| Compound | Space group | System | Functional | Remark | Result |
|---|---|---|---|---|---|
| amorphous SiOₓ with x = 1.75 (modelled as Si40O70) | - | reaction Si-Si + NH3 → Si-NH2 + H-Si of one molecule with one Si-Si bond, at one 2.31 Å bond picked as typical, with the attacked Si bonded to 3 O and 1 Si, and the leaving Si to 3 O and 1 Si at angles of 104°, 112° and 113° to the bond, with the molecule beside it, before it reacts | r²SCAN+rVV10 | the glass is a bond-switching model; other bonds change too | net atomic charge on the attacked Si (Bader) 2.29 e; Bader charge of the leaving silicon 2.61 e; AIM charge on the nitrogen atom from the reactant molecule -1.31 e; QTAIM charge of the transferred H atom 0.44 e |
| amorphous In-Ga-Zn oxide (In:Ga:Zn = 1:2:1) | - | In atom (bonded to 6 O; 3.01 Å from the defect) at interstitial H (charge +1; as a hydroxyl; nearest metals Ga at 2.5 Å, Ga at 2.5 Å, Zn at 2.9 Å, In at 3.0 Å and In at 4.0 Å) | r2SCAN | such values missed their lab check, which had only other elements; a learned potential made the glass; includes a lasting rearrangement of the glass | ¹¹⁵In quadrupolar coupling constant C_Q 217 MHz; quadrupolar asymmetry parameter η_Q 0.73 |
| As vacancy near the interface of Al₂O₃ on an As-terminated GaAs(001) surface | - | 3.6 Å into the GaAs from interface 1, the upper As-terminated (001) face of GaAs against Al2O3, at a site bonded to 4 Ga, Fermi level at the VBM of GaAs, against grey As | r2SCAN | one site in one model; not checked against measurements | formation energy for a defect charge of +3 3.37 eV; formation energy for a defect charge of +2 3.36 eV |
| prereaction complex for the ligand exchange WH₃(O)Cl(g) + BH₃(g) → WH₄(O)(g) + BH₂Cl(g) | - | singlet | ωB97X-V | - | tungsten–boron interatomic distance for the additional bond joining the reactants 2.21 Å; Mayer bond order of the additional W–B bond between the two reactants 0.56; tungsten–hydrogen interatomic distance for the additional bond joining the reactants 2.18 Å; Mayer bond order of the additional W–H bond between the two reactants 0.18; hydrogen–boron interatomic distance for the additional bond joining the reactants 1.31 Å; Mayer bond order of the additional H–B bond between the two reactants 0.56 |
| isolated (110)-oriented ZnO slab with 10 cation planes, cut from the F-43m zinc blende structure | - | indexed on a 4.5 × 4.5 × 4.5 Å cell, 2×2 cell, with 6 H2O taken up on each face per 58 Å² cell | r²SCAN+rVV10 | not checked against measurements | cation Bader charge averaged over cation layer 1 on both sides (layer 1 = outermost) 1.34 e; cation Bader charge averaged over cation layer 2 on both sides (layer 1 = outermost) 1.27 e; cation Bader charge averaged over cation layer 3 on both sides (layer 1 = outermost) 1.26 e; cation Bader charge averaged over cation layer 4 on both sides (layer 1 = outermost) 1.26 e; cation Bader charge averaged over cation layer 5 on both sides (layer 1 = outermost) 1.26 e |
| amorphous indium gallium zinc oxide with an atomic ratio of In:Ga:Zn = 4:1:1 | - | O atom (bonded to 4 In; to 3 In without the defect; 3.32 Å from the defect) at an O vacancy holding one H (charge -1; as H on metal; the missing O was bonded to 4 In; nearest metals In at 1.6 Å, In at 2.0 Å, In at 2.3 Å, In at 2.7 Å and In at 3.8 Å) | LAK on r²SCAN geometries | such values missed their lab check; a learned potential made the glass; it may ionize in a larger cell; metals trap two of the electrons, and in HSE06 such forms are almost never as stable as charge +1 | ¹⁷O QCC (C_Q) 2.36 MHz |
| rutile SnO2 | P42/mnm | Mn on Sn's site, charge 0, spin 3/2, about D2h symmetry, nucleus: Sn with 6 O at 2.06 to 2.09 Å, 3.69 Å from the atom with the most spin, mean of 4 alike | DD-PBE0 on HSE06 geometries | - | net unpaired spin inside the atomic Voronoi polyhedron 0.001 electrons |
| (2×1)-O on Mo(110), 0.5 ML, threefold hollow adsorption | - | band of the antisymmetric N-H stretch of NH2 bonded to Mo and N (one mode per cell) at the reacting site after the step N2H4 → NHNH2* + H* (N2H4 dissociates at a bond to H), 1.1 nm² cell | r²SCAN+rVV10 | such values missed their lab check in r2SCAN+rVV10; the product may have lower forms | harmonic frequency ω 3440 cm⁻¹; anharmonic frequency (Morse estimate) 3273 cm⁻¹; harmonic vibrational frequency upon H-to-D isotopic substitution 2542 cm⁻¹ |
| regular O atom (as a self-trapping site) near the interface of SiO2 on the polar faces of 4H-SiC | - | 0.9 Å into the amorphous SiO2 from interface 1, the Si face, (0001), of 4H-SiC against SiO2, at a site bonded to 2 Si | HSE06 | one site in one model | total spin moment in charge state 0 0.00 μB |
| amorphous HfO₂ surface with F at an areal density of 6.7 atoms/nm² | - | surface O atom (bonded to 3 Hf, and to B of the adsorbate; 2.7 Å below the adsorbate-free surface's top heavy atom) beside intact adsorbed BF3, coverage 0.84 per nm² | r²SCAN+rVV10 | one small patch, and a learned potential made the glass; the surface is metastable, as it has a lower form | d_min(O–Hf) 2.21 Å; maximum bond distance r_max(O–Hf) 2.34 Å; r(O_surf–B_ads) 1.46 Å |
| WBr₅ + SiHCl₃ → W(SiCl₃)Br₄ + HBr silylation transition state in the gas phase | - | doublet path | ωB97X-D3(BJ) | - | interatomic distance R(W-Br) of the cleaving bond 2.68 Å; Mayer bond order of the breaking W–Br bond 0.63; interatomic distance R(H-Si) of the cleaving bond 1.99 Å; Mayer bond order of the breaking H–Si bond 0.16; forming W–Si bond length 2.67 Å; Mayer bond order between the bond-forming W and Si atoms 0.73 |
| sapphire (aluminum(III) oxide) | - | point defect Ptᵢ, charge +4, atom: O with 4 Al at 1.92 to 2.15 Å and 1 Pt at 1.98 Å, 2.0 Å from the defect | r²SCAN ΔSCF | such values missed their lab check; metastable, as the same atoms form a lower defect | ΔBE(O 1s) vs. defect-free bulk 2.76 eV; O 1s initial-state CLS vs. defect-free bulk 3.58 eV; final-state contribution to the O 1s core-level shift relative to the perfect crystal -0.82 eV |
| outward diffusion of F at the Rh(111) surface | - | the most weakly bound atom of an adsorbed layer of 5.3 F atoms/nm² (3 per cell), with the others left on the surface, from its most stable site 2.15 to 4.3 Å deep to that on the surface | rev-vdW-DF2 | not checked against measurements; a host atom moved far off its site; metastable, as a structure with a displaced host atom lies lower; a lower route may have been missed | overall barrier height excluding zero-point energy 1.08 eV; ZPE(TS) − ZPE(IS) 0.01 eV; attempt frequency at 300 °C 1.7e+12 s⁻¹ |
| ferroelectric orthorhombic (Pca2_1) HfO₂(001) sandwiched between RuAl(110) electrodes under short-circuit conditions | - | 8 cation planes thick, CsCl-type RuAl strained to fit the film, abrupt single-domain model, polarization counted from cubic fluorite, polarized from bottom to top, with one O moved from the film's outermost layer into the electrode at the bottom interface, one per 79 Å², neutral cell, planes counted from the interface that the polarization points away from | r²SCAN+rVV10 | not checked against measurements | average cation Bader charge in cation layer 7 2.65 e; average cation Bader charge in cation layer 8 2.34 e |
| zinc-blende indium monoarsenide | F4̄3m | point defect Sn(As), charge +1, 2 unpaired electrons | PBEsol | rough, as its electronic state depends on the k-points; the host's gap nearly or wholly closes in this functional | minimum principal value of the onsite force-constant tensor Φ_ii of the tin atom 6.9 eV/Å²; Sn self-force constant in the principal direction of intermediate stiffness 6.9 eV/Å²; maximum principal value of the onsite force-constant tensor Φ_ii of the tin atom 8.8 eV/Å² |
| gaseous HBr | - | name: hydrogen bromide | binary-encounter-Bethe (BEB) theory on G0W0 levels//ωB97X-D3(BJ) | not checked against measurements | electron energy at the peak of the ionisation cross section 62 eV |
| Ga(CH3)3* on clean TiC(100) | - | coverage 0.82 per nm², intact | vdW-DF2 | at best metastable, as a reacted form is lower in r2SCAN+rVV10 | d_min(Ga_ads-C_surf) 2.33 Å |
| diamond (Fd-3m) with Al on 1.56% of the C sites (2.8×10²¹ cm⁻³) | - | periodic array of neutral dopants, at the undoped r2SCAN lattice, no spin-orbit coupling | TASK on r²SCAN geometries | not checked against measurements; its carriers are neither clearly free nor bound; the valence band edge is ill-defined | energy of the lowest VBM-derived level in the doped crystal relative to the undoped VBM -1.209 eV; spectral weight of the lowest sublevel of the split valence band edge 25 %; shift of the second-lowest VBM sublevel (doped − undoped) 0.557 eV; SW of the 2nd-lowest VBM sublevel 72 % |
| a-Si:H with 10 at.% H (H₁₂Si₁₀₈ model) | - | reaction Si-H + H2S → Si-SH + H2 of one molecule with one Si-H bond, at one 1.5 Å bond picked as typical, with the attacked Si bonded to 1 H and 3 Si, and the leaving H to 1 Si | r²SCAN+rVV10 | this method missed its lab check on reaction energies; a learned potential made the glass; some cells of the glass have a lower form | ΔE_r (free gas + empty glass → reacted glass + free gaseous byproduct, < 0 if favorable) -0.17 eV |
| interstitial Y in amorphous Ni₅₀Zr₅₀ | - | relaxed from the largest voids, mean over sites | r2SCAN | this method missed its lab check; a learned potential made the glass; single hops understate the barrier to diffusion | minimum migration energy for one hop 1.39 eV |
| borosilicate glass (4 B : 15 Si) with a single La interstitial | - | Fermi level at mid-gap | r²SCAN+rVV10 on r²SCAN geometries | not checked against measurements; the glass is a bond-switching model | q of the most stable charge state 1 e |
| 4H-SiC | P63mc | O on C's site next to Ti on Si's site, 4H polytype, charge -1, spin 1/2, on the hexagonal site of C and the quasi-cubic site of Si, about Cs symmetry, nucleus: Si with 4 C at 1.84 to 1.89 Å, 3.32 Å from the atom with the most spin, mean of 2 alike | PBEsol on HSE06 geometries | the isotropic part lacks core polarization | A_iso(²⁹Si) -21.5 MHz; ²⁹Si anisotropic hyperfine parameter b (with A∥ = a + 2b) -1.27 MHz |
| La-doped polar orthorhombic Hf₀.₂₅Zr₀.₇₅O₂ (Pca2₁) with La on 12.5% of cation sites and charge-compensating vacancies on 3.12% of O sites | - | stress-free, one quasi-random Zr21Hf7La4O62 cell, single domain, axis 1 the long one and 3 along the polarization as counted from fluorite | LDA | not checked against measurements; the polar phase is strongly distorted | elastic tensor component C44 66 GPa; elastic tensor component C55 64 GPa; elastic tensor component C66 81 GPa |
| AlP (F-43m) with Be on 3.12% of the Al sites (7.6×10²⁰ cm⁻³) | - | periodic array of neutral dopants, at the undoped r2SCAN lattice, no spin-orbit coupling | LAK on r²SCAN geometries | not checked against measurements | height of the valence-band maximum (VBM) above the Fermi energy 0.125 eV; conduction band minimum relative to the Fermi level 2.502 eV |